First-principles data

DFT (r2SCAN) run on Sc2ZrTe4 (C2/m) finished: shear modulus = 32 GPa, Young's modulus = 79 GPa